Computed values

crystal; space group; system; theory; remark; lowest principal value of the migration dipole tensor, P_saddle − ⟨P_ground⟩ with the ground state averaged over its orientations (positive when it dilates the lattice) [eV]; intermediate principal component of the activation elastic dipole, saddle point minus orientation-averaged ground state (positive if it expands the crystal) [eV]; ΔP_max, largest principal elastic dipole of the transition state after subtracting the orientation-averaged ground-state dipole (positive for dilatation of the crystal) [eV]
cubic Rh; Fm-3m; Rh-vacancy-assisted migration of Rh-site Ti, path: the lowest for long-range travel; RPBE; "a rival form or path lies close; the same calculation in PBEsol missed its lab check"; 0.4; 1.2; 11.0